HSE06+D3(BJ) predicts that Li replacing Ge (Li_Ge) in GeS₂ (P4₂/nmc, no. 137) (1 out of 8) (remark: doubtful: the k-mesh, or the interpolation on it, may be too coarse) has a total spin magnetic moment of the cell of 1 μ_B and a maximum local spin moment of 0.103 μ_B.
HSE gives Ru2CoAl2 (I4/mmm) a magnetization M of 0.6 μB per atom.